Calculated properties

With SevenNet-l3i5 (machine-learned potential), we obtain for intermetallic Pt3Cu2 (space group R-3m) a heat of formation of -0.13 eV/atom.